First-principles data

clean Cu(111), reaction HfCl4 → HfCl3* + Cl* at a full inhibitor layer of butyl(dimethylamino)dimethylsilane (bound by SiMe2(nBu)(NMe2) → SiC8H20N* + ½ H2; 1.3 per nm²), less one molecule per cell,, slab cell with a surface area of 1.48 nm²
functional: r²SCAN+rVV10
Bader charge of the reacting Cu atom at the transition state: 0.01 e
Bader charge of the reacting Hf atom at the transition state: 2.18 e
Bader charge of the reacting Cl atom at the transition state: -0.58 e